First-principles data

Calculations on SiH3Cl adsorbed on Ru/Si-terminated CsCl-type RuSi(110) with rev-vdW-DF2 (remark: this method missed its lab check on binding energies; some starts fell apart, so it may be short-lived) yield a Gibbs adsorption energy within the harmonic approximation at 200 °C and 10 Pa of -0.48 eV, a Gibbs adsorption energy within the harmonic approximation at 300 °C and 10 Pa of -0.23 eV and a Gibbs adsorption energy within the harmonic approximation at 400 °C and 10 Pa of 0.01 eV.

Calculations on the gas-phase reaction Hf(CH3O)3Cp + Si(OH)(CH3)(OSiH3)2 → Hf(OSi(CH3)(OSiH3)2)(CH3O)3 + CpH (second reactant: a molecular model of a silanol beside a methyl; surface modeled: a low-k organosilicate) with PBE0-D3(BJ)//ωB97X-D3(BJ) (remark: not checked against measurements) yield an enthalpy of reaction at 298 K of -18.0 kJ mol⁻¹.

With r2SCAN+rVV10, we obtain for the etch step (*Si)GeHF2 + HF(g) → *SiH + GeHF3(g) (HF breaking the last Ge-Si back bond) on H/Si(111) at a coverage of one H on every top-layer Si atom (1.15 nm² cell) a ΔE_ZPE, adsorbed reactant to TS of -0.14 eV, a ΔE_ZPE of the transition state vs. separated reactants of -0.07 eV, a zero-point vibrational energy (ZPVE) correction to the pre-reaction adsorption energy of 0.07 eV and a ΔE_ZPE (separated reactants → separated products) of 0.01 eV.

Calculations on N occupying the oxygen site in amorphous 3:1:1 In-Ga-Zn oxide (at an O site originally bonded to Zn at 1.91 Å, In at 2.02 Å, In at 2.03 Å) with HSE06 (remark: a learned potential made the glass; not checked against measurements, and a related check on crystals missed; one site in one model) yield an ε(+1/−1) − Ev of 1.74 eV.

With r2SCAN-D4//ωB97X-D3(BJ), we obtain for the gas-phase dissociative ionization e⁻ + SiH2(vinyl) → SiH2⁺ + C2H3 + 2 e⁻ (remark: not checked against measurements) a 0 K thermochemical limit for the reaction of 12.24 eV.

Calculations on an isolated pair of neutral Ag and Lu atoms (lowest electronic state found, relative to the separate atoms) with scalar-relativistic PBE0 (remark: not checked against measurements) yield an E_int at R = 1.5 Å of 24.53 eV, an E_int at R = 1.6 Å of 15.73 eV, an E_int at R = 1.8 Å of 6.063 eV, an E_int at R = 2 Å of 1.704 eV, an E_int at R = 2.2 Å of -0.349 eV and an E_int at R = 2.4 Å of -1.313 eV.

With r2SCAN, we obtain for an O atom (neighbours Ga at 1.84 Å (which has 4 O), Zn at 1.99 Å (4 O), Zn at 2.07 Å (5 O), Zn at 2.31 Å (5 O); 2.62 Å from the defect) at interstitial H (charge 0; as H on metal; nearest metals Zn at 1.7 Å, Ga at 2.1 Å, Ga at 2.6 Å, In at 2.9 Å and In at 3.3 Å) in a-InGaZnO4 obtained at a quenching rate of 3 K ps⁻¹ (remark: a learned potential made the glass; the structure isn't a minimum in HSE06; this form is never the stable one in HSE06) an integrated s spin density within the atom's PAW sphere of 0.003 electrons and a p-orbital spin population in the atom's PAW sphere of 0.084 electrons.

With HSE06 on r2SCAN+rVV10 geometries, we obtain for monoclinic HfO2, space group P21/c, with Ce substituted on 6.25% of the cation sublattice (clamped to the polar phase's (111) plane at +1% biaxial strain, in its own lowest orientation, one quasi-random Hf30Ce2O64 cell) (remark: not checked against measurements; the monoclinic phase is strongly distorted) a calculated bandgap energy (counting any defect levels) of 4.0 eV.

With scalar-relativistic ωB97M-V, we obtain for a two-atom system of uncharged Cr and Rh in free space (lowest electronic state found, classical scattering by the repulsive part of the potential, by centre-of-mass energy) (remark: not checked against measurements) a σMT(E = 100 eV) of 3.66 Å², a σMT(E = 300 eV) of 2.38 Å², a σMT(E = 1000 eV) of 1.36 Å² and a σMT(E = 3000 eV) of 0.716 Å².

Calculations on the reaction O-H* + MoO2Cl2 → O-MoO2Cl* + HCl at a full inhibitor layer of 3-hexyne (bound by hexyne + H* → C6H11*; 2.5 per nm²) on amorphous HfO2 with 6.7 OH per nm² (1.19 nm² cell) with r2SCAN+rVV10 (remark: not checked against measurements; an unconfirmed saddle; one patch of a glass that a learned potential made) yield an apparent activation energy relative to the separated reactants of 0.26 eV, an activation energy from the adsorbed state of 0.70 eV and a change in transition-state energy due to the inhibitor (inhibited − uninhibited, most favorable site on each) of 1.37 eV.

With r2SCAN+rVV10 on rescaled PBEsol geometries, we obtain for the step along [011] on the (100) surface of Cu (space group Fm-3m) (unreconstructed, one layer high, from the vicinal (3 -1 1) surface with terraces 3.8 Å wide) (remark: rough, as it depends on the slab's thickness; such dipoles came out smaller than the few measured ones) a step-induced dipole moment μ per edge repeat (μ > 0 lowers the work function) of 0.034 D.

With HSE06, we obtain for wurtzite Ga0.75Sc0.25N with oxygen substituted on 12.5% of anion sites and a compensating cation-vacancy concentration of 4.17% of cation sites (stress-free, one quasi-random Ga34Sc12N42O6 cell) (remark: not checked against measurements) an electromechanical coupling coefficient k_t² of 7.0 %.

With CCSD(T)//ωB97X-D3(BJ), we obtain for gaseous IrO2F2 (name: difluorodioxoiridium) (remark: not checked against measurements) an adiabatic ionization energy of 10.55 eV, a vertical EA of 2.72 eV, an electron affinity E(optimized neutral) − E(optimized anion) of 4.76 eV and a VDE (anion) of 5.47 eV.

With ωB97M-V//r2SCAN+rVV10, we obtain for the etch step (*O)2SiF2 + HF(g) + H2O(g) → (*O)SiF3 + *OH + H2O(g) (HF breaking the Si-O back bond, with H2O as the proton's relay) on α-quartz SiO2(0001) with 9.7 geminal OH groups per nm² (1.44 nm² cell) (remark: r2SCAN+rVV10 missed its lab check on barriers; a higher saddle may lie on the way; a lower path may exist; the saddle covers only a later part of the step) an activation barrier relative to the adsorbed state of 1.19 eV and an ETS relative to the separated reactants of -0.02 eV.

With r2SCAN+rVV10, we obtain for a single chlorine atom on a suspended graphene membrane with one six-membered ring removed and the 6 pore-rim atoms replaced by nitrogen (remark: not checked against measurements; roughly relaxed, and needn't be a minimum or a saddle) an energy relative to the free atom (held at the neck of the widest channel) of 0.07 eV.

With PBE0-D3(BJ)/SMD//B3LYP-D4, we obtain for the aqueous cleavage of the Si-O bond of Si(OH)2-O in the ring Si(OH)2O(SiH2O)3 (a cluster model of SiO2) by water (helped by H3PO4) (3 further explicit waters, etchant at 1 mol/L, associative path) (remark: this method missed its lab check; in ωB97M-V/SMD it lies below a neighboring minimum, so is no barrier from that side) an activation free energy ΔG‡ from the isolated reactants to TS1 at 25 °C (H transfer with formation of the Si-O bond) of 78.7 kJ mol⁻¹ and a relative free energy of the second transition structure (H transfer) at 25 °C, with the sum of the isolated reactants set to zero of 84.5 kJ mol⁻¹.

With PBE0-D3(BJ)//ωB97X-D3(BJ), we obtain for the loss of Cl⁻ from PtOCl on gas-phase electron attachment to leave neutral PtO (remark: not checked against measurements; a ground state's spin is unsure) a 0 K thermochemical limit for the reaction of -0.14 eV.

With HSE06, we obtain for a carbon vacancy complexed with a hydrogen interstitial defect in cubic diamond (C) (charge -2, spin 1/2, about Cs symmetry, nucleus: C with 4 C at 1.53 to 1.55 Å, 2.43 Å from the atom with the most spin, mean of 4 alike) an A_iso(¹³C) of 20.2 MHz, an anisotropic ¹³C HFC A_aniso (A∥ = A_iso + 2A_aniso) of 2.61 MHz, a local spin population from Voronoi analysis of 0.020 electrons, a PAW-sphere s spin population of the atom of 0.003 electrons and a p-orbital spin population in the atom's PAW sphere of 0.013 electrons.

With RPBE//rev-vdW-DF2, we obtain for Al(CH3)ClF adsorbed on IrAl(110) exposing both Al and Ir atoms (remark: the same calculation in rev-vdW-DF2 missed its lab check on binding energies) a Gibbs adsorption energy within the harmonic approximation at 200 °C and 10 Pa of 0.23 eV, a Gibbs adsorption energy within the harmonic approximation at 300 °C and 10 Pa of 0.51 eV and a Gibbs adsorption energy within the harmonic approximation at 400 °C and 10 Pa of 0.79 eV.

Calculations on a surface Ir atom (bonded to 9 Ir, and to Cl of the adsorbate; level with the adsorbate-free surface's top heavy atom; one of 6 alike) beside reacted PCl3 (split into ClP (on Ir) and 2 × Cl (on Ir)) on bare Ir(111) surface (coverage 0.98 per nm²) with r2SCAN on r2SCAN+rVV10 geometries (remark: other products may be lower) yield a ground-state q_Bader(Ir) of 0.06 e, a net Bader charge of the core-ionized iridium atom, core-hole charge included of -0.10 e and a range (max − min) of Ir 4f7/2 shifts over like atoms in the initial-state approximation of 0.09 eV.

Calculations on the gas-phase dissociative ionization e⁻ + RhCp(CO)(OH2) → Rh(CO)(OH2) + Cp⁺ + 2 e⁻ with B2GP-PLYP-D3(BJ)//ωB97X-D3(BJ) (remark: not checked against measurements) yield a 0 K thermochemical limit for the reaction of 11.22 eV.

Calculations on a C atom (in C5H5; bonded to H and 2 C, and to Si of the surface) of reacted MgCp2 (split into C5H5Mg (on Ni) and C5H5 (on Ni and Si)) on bare Pnma-NiSi(010) (shortest cell edge along b) (coverage 0.89 per nm²) with RPBE ΔSCF on r2SCAN+rVV10 geometries (remark: not checked against measurements; the thin slab distorts; the surface is metastable, as it has a lower form; other products may be lower) yield a core-level C 1s binding-energy shift (relative to C bonded to H, 2 C and Mg in gaseous MgCp2, after adding the adsorbate-free surface's work function) of -1.01 eV.

With rev-vdW-DF2, we obtain for Ta(HI)NI3 on N-terminated ε-TaN(10-11) (remark: some starts fell apart, so it may be short-lived) a shortest tantalum-tantalum bond from adsorbate to surface of 3.01 angstrom, a minimum adsorbate–surface I–Ta distance of 2.77 angstrom, a minimum adsorbate–surface N–Ta distance of 2.07 angstrom, a longest tantalum-iodine bond length in the adsorbate of 3.26 angstrom, an I–H bond distance in the adsorbate of 1.65 angstrom and a Ta–N bond distance in the adsorbate of 1.84 angstrom.

Calculations on gaseous MoO2Cl(NH2) (name: amidochlorodioxomolybdenum) with PBE0-D3(BJ)//ωB97X-D3(BJ) (remark: not checked against measurements) yield a vertical IP of 10.73 eV, an adiabatic ionization energy of 10.27 eV and a vertical EA of 0.80 eV.